Sc-doped wurtzite GaN with Sc on 33.3% of cation sites, (0001) film at -1% biaxial strain, one quasi-random Ga32Sc16N48 cell by r2SCAN+rVV10 (remark: this method missed its lab check) → in-plane optical dielectric constant (perpendicular to c) 5.71, ε_∞ parallel to c 5.90